Relaxed structures from a DFT study of Si2Cl6 adsorbed on Ni-terminated δ-Ni2Si(100) (axes b < a < c) precovered with 22.9 Ni per nm²

They can include metastable forms and reference structures, such as a clean host or a free molecule. Learned potentials proposed many of the starting structures, and made any amorphous part.

A slab (Cl6Ni72Si26, net moment 9.7 μB), relaxed in rev-vdW-DF2 with the first 32 atoms held:
104
Lattice="10.2355 0 0 -0.551 10.2207 0 0 0 27.5" pbc="T T F"
Ni 0.311 1.679 6
Ni 7.85 4.234 6
Ni 5.154 6.789 6
Ni 2.457 9.344 6
Ni 4.737 0.949 6.646
Ni 2.041 3.504 6.646
Ni 9.58 6.059 6.646
Ni 6.883 8.614 6.646
Si 9.008 0.055 6.872
Si 6.311 2.61 6.872
Si 3.615 5.165 6.872
Si 0.918 7.72 6.872
Si 2.542 1.332 7.232
Si -0.155 3.887 7.232
Si 7.384 6.443 7.232
Si 4.687 8.998 7.232
Ni 8.507 2.226 7.459
Ni 5.81 4.782 7.459
Ni 3.114 7.337 7.459
Ni 0.417 9.892 7.459
Ni 6.777 0.401 8.104
Ni 4.081 2.956 8.104
Ni 1.384 5.511 8.104
Ni 8.923 8.067 8.104
Ni 0.762 2.154 8.508
Ni 8.3 4.709 8.508
Ni 5.604 7.264 8.508
Ni 2.907 9.819 8.508
Ni 9.268 0.329 9.154
Ni 6.571 2.884 9.154
Ni 3.874 5.439 9.154
Ni 1.178 7.994 9.154
Si 4.981 1.209 9.359
Si 2.283 3.759 9.357
Si 9.827 6.317 9.359
Si 7.132 8.877 9.358
Si 8.759 2.503 9.749
Si 6.066 5.063 9.724
Si 3.381 7.607 9.723
Si 0.68 10.158 9.749
Ni 2.789 1.589 10.027
Ni 0.088 4.148 10.027
Ni 7.632 6.707 10.01
Ni 4.939 9.259 10.01
Ni 7.221 0.868 10.551
Ni 4.535 3.435 10.557
Ni 1.838 5.991 10.557
Ni 9.366 8.534 10.551
Ni 0.336 1.705 10.975
Ni 7.833 4.28 10.988
Ni 5.16 6.796 10.998
Ni 2.503 9.33 10.988
Ni 4.717 0.946 11.636
Ni 2.029 3.492 11.631
Ni 9.578 6.039 11.636
Ni 6.874 8.604 11.637
Si 9.007 0.054 11.898
Si 6.301 2.623 11.885
Si 3.619 5.169 11.872
Si 0.932 7.71 11.885
Ni 8.525 2.262 12.312
Ni 0.452 9.913 12.312
Si 2.584 1.383 12.442
Si -0.106 3.932 12.442
Si 7.424 6.481 12.387
Si 4.724 9.04 12.387
Ni 5.826 4.815 12.486
Ni 3.146 7.354 12.486
Ni 6.856 0.506 12.964
Ni 4.162 3.062 12.982
Ni 1.486 5.599 12.982
Ni 9.024 8.151 12.964
Ni 0.556 1.938 13.484
Ni 8.119 4.511 13.497
Ni 5.436 7.087 13.508
Ni 2.72 9.627 13.497
Ni 6.444 2.836 14.132
Ni 3.786 5.345 14.111
Ni 1.137 7.865 14.132
Ni 9.188 0.245 14.152
Ni 2.167 3.637 14.237
Ni 4.87 1.131 14.276
Ni 9.754 6.201 14.276
Ni 7.059 8.8 14.298
Ni 2.666 1.475 14.749
Ni -0.019 4.019 14.749
Ni 7.574 6.634 14.664
Ni 4.868 9.197 14.664
Ni 8.643 2.411 14.772
Ni 0.594 10.037 14.772
Ni 5.98 5.011 14.941
Ni 3.334 7.518 14.942
Ni 7.04 0.728 15.28
Ni 4.283 3.238 15.336
Ni 1.654 5.729 15.336
Ni 9.235 8.346 15.28
Cl 6.518 5.347 17.218
Cl 3.643 8.073 17.216
Cl 4.182 2.928 17.631
Cl 1.349 5.613 17.631
Si 4.861 4.762 18.331
Si 3.144 6.388 18.33
Cl 5.487 4.489 20.267
Cl 2.84 7.001 20.266

A slab (Cl6Ni72Si26, net moment 9.7 μB), relaxed in rev-vdW-DF2 with the first 32 atoms held:
104
Lattice="10.2355 0 0 -0.551 10.2207 0 0 0 27.5" pbc="T T F"
Ni 0.311 1.679 6
Ni 7.85 4.234 6
Ni 5.154 6.789 6
Ni 2.457 9.344 6
Ni 4.737 0.949 6.646
Ni 2.041 3.504 6.646
Ni 9.58 6.059 6.646
Ni 6.883 8.614 6.646
Si 9.008 0.055 6.872
Si 6.311 2.61 6.872
Si 3.615 5.165 6.872
Si 0.918 7.72 6.872
Si 2.542 1.332 7.232
Si -0.155 3.887 7.232
Si 7.384 6.443 7.232
Si 4.687 8.998 7.232
Ni 8.507 2.226 7.459
Ni 5.81 4.782 7.459
Ni 3.114 7.337 7.459
Ni 0.417 9.892 7.459
Ni 6.777 0.401 8.104
Ni 4.081 2.956 8.104
Ni 1.384 5.511 8.104
Ni 8.923 8.067 8.104
Ni 0.762 2.154 8.508
Ni 8.3 4.709 8.508
Ni 5.604 7.264 8.508
Ni 2.907 9.819 8.508
Ni 9.268 0.329 9.154
Ni 6.571 2.884 9.154
Ni 3.874 5.439 9.154
Ni 1.178 7.994 9.154
Si 4.977 1.215 9.365
Si 2.29 3.756 9.361
Si 9.817 6.321 9.364
Si 7.135 8.867 9.363
Si 8.766 2.497 9.731
Si 3.374 7.615 9.704
Si 6.063 5.056 9.759
Si 0.68 10.161 9.757
Ni 2.782 1.582 10.049
Ni 0.102 4.158 10.005
Ni 4.945 9.271 9.995
Ni 7.619 6.693 10.051
Ni 9.366 8.53 10.541
Ni 7.223 0.874 10.556
Ni 4.518 3.418 10.551
Ni 1.843 5.997 10.564
Ni 0.324 1.733 10.974
Ni 7.907 4.242 10.971
Ni 5.121 6.858 10.98
Ni 2.523 9.32 10.988
Ni 4.716 0.954 11.647
Ni 2.042 3.498 11.639
Ni 9.567 6.052 11.642
Ni 6.882 8.588 11.642
Si 9.012 0.054 11.875
Si 6.315 2.617 11.89
Si 3.614 5.186 11.882
Si 0.935 7.72 11.885
Ni 5.866 4.852 12.25
Ni 0.479 9.948 12.268
Ni 8.521 2.235 12.361
Si -0.121 3.919 12.396
Si 4.71 9.027 12.358
Si 2.618 1.425 12.503
Si 7.47 6.522 12.523
Ni 3.125 7.353 12.52
Ni 6.844 0.469 12.962
Ni 4.225 3.121 12.998
Ni 1.448 5.593 12.989
Ni 9.068 8.2 12.956
Ni 0.561 1.937 13.486
Ni 8.098 4.495 13.484
Ni 5.424 7.06 13.492
Ni 2.71 9.634 13.5
Ni 9.176 0.234 14.136
Ni 6.486 2.774 14.149
Ni 3.737 5.377 14.129
Ni 1.118 7.86 14.143
Ni 2.18 3.629 14.227
Ni 4.859 1.132 14.282
Ni 9.687 6.222 14.266
Ni 7.072 8.738 14.271
Ni 4.874 9.182 14.623
Ni -0.02 4.039 14.69
Ni 5.938 4.944 14.7
Ni 0.584 10.04 14.745
Ni 2.668 1.48 14.802
Ni 8.676 2.396 14.823
Ni 7.506 6.569 14.834
Ni 3.311 7.54 14.971
Ni 7.053 0.68 15.271
Ni 1.613 5.734 15.339
Ni 9.22 8.346 15.29
Ni 4.316 3.278 15.35
Cl 3.551 8.332 17.183
Cl 4.208 3.307 17.633
Cl 1.393 5.298 17.595
Cl 6.429 6.592 17.749
Si 4.526 6.944 18.397
Si 3.248 4.958 18.485
Cl 4.586 7.755 20.28
Cl 2.901 4.451 20.442

A slab (Cl6Ni72Si26, net moment 9.8 μB), relaxed in rev-vdW-DF2 with the first 32 atoms held:
104
Lattice="10.2355 0 0 -0.551 10.2207 0 0 0 27.5" pbc="T T F"
Ni 0.311 1.679 6
Ni 7.85 4.234 6
Ni 5.154 6.789 6
Ni 2.457 9.344 6
Ni 4.737 0.949 6.646
Ni 2.041 3.504 6.646
Ni 9.58 6.059 6.646
Ni 6.883 8.614 6.646
Si 9.008 0.055 6.872
Si 6.311 2.61 6.872
Si 3.615 5.165 6.872
Si 0.918 7.72 6.872
Si 2.542 1.332 7.232
Si -0.155 3.887 7.232
Si 7.384 6.443 7.232
Si 4.687 8.998 7.232
Ni 8.507 2.226 7.459
Ni 5.81 4.782 7.459
Ni 3.114 7.337 7.459
Ni 0.417 9.892 7.459
Ni 6.777 0.401 8.104
Ni 4.081 2.956 8.104
Ni 1.384 5.511 8.104
Ni 8.923 8.067 8.104
Ni 0.762 2.154 8.508
Ni 8.3 4.709 8.508
Ni 5.604 7.264 8.508
Ni 2.907 9.819 8.508
Ni 9.268 0.329 9.154
Ni 6.571 2.884 9.154
Ni 3.874 5.439 9.154
Ni 1.178 7.994 9.154
Si 4.977 1.214 9.363
Si 2.288 3.757 9.362
Si 9.82 6.319 9.361
Si 7.134 8.869 9.36
Si 8.766 2.498 9.734
Si 3.374 7.614 9.708
Si 6.062 5.056 9.757
Si 0.68 10.161 9.755
Ni 2.783 1.584 10.044
Ni 0.1 4.155 10.01
Ni 7.622 6.696 10.04
Ni 4.943 9.269 9.996
Ni 9.366 8.531 10.542
Ni 7.223 0.873 10.552
Ni 4.517 3.421 10.552
Ni 1.843 5.994 10.562
Ni 0.327 1.727 10.976
Ni 7.896 4.25 10.971
Ni 5.128 6.848 10.983
Ni 2.519 9.325 10.987
Ni 4.716 0.953 11.644
Ni 2.04 3.496 11.641
Ni 9.571 6.05 11.639
Ni 6.881 8.593 11.639
Si 9.012 0.055 11.876
Si 6.313 2.616 11.878
Si 3.614 5.183 11.883
Si 0.934 7.719 11.877
Ni 5.857 4.841 12.283
Ni 0.474 9.942 12.281
Ni 8.523 2.242 12.352
Si -0.116 3.923 12.406
Si 4.714 9.031 12.36
Si 2.614 1.418 12.491
Si 7.46 6.515 12.488
Ni 3.128 7.356 12.511
Ni 6.849 0.477 12.959
Ni 4.213 3.112 12.998
Ni 1.458 5.594 12.988
Ni 9.058 8.191 12.954
Ni 0.567 1.945 13.487
Ni 8.107 4.503 13.481
Ni 5.428 7.07 13.492
Ni 2.719 9.637 13.499
Ni 9.184 0.241 14.133
Ni 6.485 2.79 14.131
Ni 3.75 5.375 14.129
Ni 1.122 7.871 14.129
Ni 2.184 3.639 14.248
Ni 4.869 1.134 14.279
Ni 9.704 6.223 14.262
Ni 7.073 8.755 14.281
Ni 4.879 9.19 14.631
Ni -0.015 4.042 14.706
Ni 5.954 4.964 14.73
Ni 2.677 1.485 14.792
Ni 8.675 2.405 14.812
Ni 7.525 6.588 14.793
Ni 0.592 10.049 14.753
Ni 3.314 7.546 14.96
Ni 7.057 0.694 15.268
Ni 4.332 3.27 15.348
Ni 1.617 5.75 15.332
Ni 9.227 8.352 15.284
Cl 3.603 8.14 17.222
Cl 4.328 3.113 17.628
Cl 1.367 5.64 17.629
Cl 6.591 5.649 17.79
Si 3.098 6.502 18.402
Si 4.846 4.913 18.556
Cl 2.666 7.201 20.281
Cl 5.108 4.464 20.54

A slab (Cl6Ni72Si26, net moment 9.5 μB), relaxed in rev-vdW-DF2 with the first 32 atoms held:
104
Lattice="10.2355 0 0 -0.551 10.2207 0 0 0 27.5" pbc="T T F"
Ni 0.311 1.679 6
Ni 7.85 4.234 6
Ni 5.154 6.789 6
Ni 2.457 9.344 6
Ni 4.737 0.949 6.646
Ni 2.041 3.504 6.646
Ni 9.58 6.059 6.646
Ni 6.883 8.614 6.646
Si 9.008 0.055 6.872
Si 6.311 2.61 6.872
Si 3.615 5.165 6.872
Si 0.918 7.72 6.872
Si 2.542 1.332 7.232
Si -0.155 3.887 7.232
Si 7.384 6.443 7.232
Si 4.687 8.998 7.232
Ni 8.507 2.226 7.459
Ni 5.81 4.782 7.459
Ni 3.114 7.337 7.459
Ni 0.417 9.892 7.459
Ni 6.777 0.401 8.104
Ni 4.081 2.956 8.104
Ni 1.384 5.511 8.104
Ni 8.923 8.067 8.104
Ni 0.762 2.154 8.508
Ni 8.3 4.709 8.508
Ni 5.604 7.264 8.508
Ni 2.907 9.819 8.508
Ni 9.268 0.329 9.154
Ni 6.571 2.884 9.154
Ni 3.874 5.439 9.154
Ni 1.178 7.994 9.154
Si 4.983 1.206 9.358
Si 2.289 3.766 9.363
Si 9.823 6.318 9.358
Si 7.124 8.868 9.356
Si 8.774 2.499 9.726
Si 0.674 10.173 9.726
Si 6.072 5.045 9.752
Si 3.363 7.612 9.752
Ni 2.79 1.598 10.015
Ni 0.097 4.149 10.015
Ni 7.631 6.697 10.027
Ni 4.929 9.257 10.027
Ni 7.227 0.886 10.545
Ni 9.383 8.541 10.545
Ni 4.521 3.418 10.555
Ni 1.822 5.976 10.555
Ni 0.325 1.693 10.989
Ni 7.899 4.226 10.985
Ni 5.181 6.818 10.967
Ni 2.446 9.393 10.985
Ni 4.735 0.935 11.637
Ni 2.037 3.5 11.648
Ni 9.566 6.055 11.637
Ni 6.863 8.593 11.629
Si 9.011 0.058 11.84
Si 6.327 2.604 11.889
Si 3.617 5.168 11.885
Si 0.912 7.735 11.889
Ni 5.849 4.811 12.297
Ni 3.141 7.377 12.297
Si 2.595 1.379 12.394
Si -0.11 3.942 12.395
Ni 8.545 2.247 12.458
Si 7.433 6.495 12.462
Si 4.737 9.049 12.462
Ni 0.435 9.931 12.459
Ni 6.881 0.48 12.941
Ni 8.997 8.173 12.941
Ni 4.208 3.059 12.999
Ni 1.481 5.644 12.999
Ni 0.593 1.976 13.491
Ni 8.106 4.516 13.497
Ni 5.404 7.052 13.481
Ni 2.725 9.614 13.497
Ni 9.185 0.241 14.087
Ni 6.525 2.76 14.141
Ni 3.784 5.343 14.126
Ni 1.057 7.94 14.141
Ni 4.928 1.071 14.268
Ni 2.197 3.668 14.266
Ni 9.693 6.255 14.268
Ni 7.019 8.757 14.263
Ni 2.74 1.505 14.655
Ni 0.007 4.094 14.656
Ni 5.976 4.927 14.749
Ni 3.251 7.509 14.749
Ni 7.499 6.591 14.787
Ni 4.83 9.12 14.787
Ni 8.727 2.406 14.926
Ni 0.585 10.121 14.926
Ni 7.066 0.653 15.267
Ni 4.358 3.225 15.339
Ni 1.639 5.801 15.339
Ni 9.16 8.368 15.267
Cl 1.442 0.367 17.23
Cl 9.185 2.731 17.231
Cl 4.238 3.308 17.605
Cl 1.731 5.681 17.605
Si 0.712 2.094 18.157
Si 2.349 3.823 18.354
Cl 0.195 1.546 20.07
Cl 2.649 4.139 20.362

A slab (Cl6Ni72Si26, net moment 9.8 μB), relaxed in rev-vdW-DF2 with the first 32 atoms held:
104
Lattice="10.2355 0 0 -0.551 10.2207 0 0 0 27.5" pbc="T T F"
Ni 0.311 1.679 6
Ni 7.85 4.234 6
Ni 5.154 6.789 6
Ni 2.457 9.344 6
Ni 4.737 0.949 6.646
Ni 2.041 3.504 6.646
Ni 9.58 6.059 6.646
Ni 6.883 8.614 6.646
Si 9.008 0.055 6.872
Si 6.311 2.61 6.872
Si 3.615 5.165 6.872
Si 0.918 7.72 6.872
Si 2.542 1.332 7.232
Si -0.155 3.887 7.232
Si 7.384 6.443 7.232
Si 4.687 8.998 7.232
Ni 8.507 2.226 7.459
Ni 5.81 4.782 7.459
Ni 3.114 7.337 7.459
Ni 0.417 9.892 7.459
Ni 6.777 0.401 8.104
Ni 4.081 2.956 8.104
Ni 1.384 5.511 8.104
Ni 8.923 8.067 8.104
Ni 0.762 2.154 8.508
Ni 8.3 4.709 8.508
Ni 5.604 7.264 8.508
Ni 2.907 9.819 8.508
Ni 9.268 0.329 9.154
Ni 6.571 2.884 9.154
Ni 3.874 5.439 9.154
Ni 1.178 7.994 9.154
Si 4.981 1.207 9.366
Si 2.286 3.76 9.363
Si 9.822 6.316 9.359
Si 7.126 8.871 9.363
Si 8.764 2.496 9.745
Si 6.065 5.052 9.748
Si 3.371 7.612 9.741
Si 0.677 10.164 9.743
Ni 2.79 1.592 10.026
Ni 0.093 4.147 10.021
Ni 7.628 6.702 10.026
Ni 4.935 9.261 10.022
Ni 1.83 5.979 10.541
Ni 9.366 8.536 10.54
Ni 7.214 0.87 10.555
Ni 4.524 3.417 10.554
Ni 0.344 1.712 10.973
Ni 7.882 4.26 10.972
Ni 5.179 6.829 10.973
Ni 2.493 9.379 10.978
Ni 2.036 3.491 11.644
Ni 9.564 6.045 11.639
Ni 6.872 8.607 11.644
Ni 4.734 0.947 11.653
Si 9.013 0.058 11.86
Si 6.319 2.617 11.891
Si 3.617 5.17 11.863
Si 0.921 7.724 11.856
Ni 8.544 2.257 12.329
Ni 5.845 4.825 12.31
Ni 3.145 7.374 12.334
Ni 0.457 9.93 12.325
Si -0.101 3.943 12.447
Si 4.744 9.06 12.44
Si 2.606 1.397 12.45
Si 7.442 6.505 12.462
Ni 1.477 5.62 12.947
Ni 9.033 8.173 12.946
Ni 6.891 0.517 13
Ni 4.199 3.082 13.001
Ni 0.581 1.96 13.485
Ni 8.112 4.511 13.483
Ni 5.419 7.072 13.485
Ni 2.728 9.63 13.492
Ni 9.193 0.235 14.108
Ni 6.486 2.789 14.141
Ni 3.781 5.364 14.111
Ni 1.101 7.913 14.114
Ni 4.89 1.11 14.279
Ni 2.18 3.678 14.26
Ni 9.729 6.224 14.273
Ni 7.053 8.755 14.259
Ni 2.699 1.513 14.745
Ni 4.861 9.164 14.735
Ni 8.688 2.405 14.773
Ni -0.006 4.057 14.758
Ni 5.977 4.967 14.756
Ni 7.541 6.595 14.777
Ni 3.293 7.535 14.8
Ni 0.601 10.082 14.791
Ni 7.071 0.677 15.344
Ni 4.349 3.268 15.346
Ni 1.664 5.824 15.268
Ni 9.219 8.366 15.269
Cl 7.527 0.29 17.557
Cl 4.007 3.772 17.556
Cl 7.823 3.641 17.865
Cl 3.719 0.435 18.023
Si 6.965 1.973 18.664
Si 4.61 2.134 18.708
Cl 7.657 1.669 20.569
Cl 4 2.52 20.626
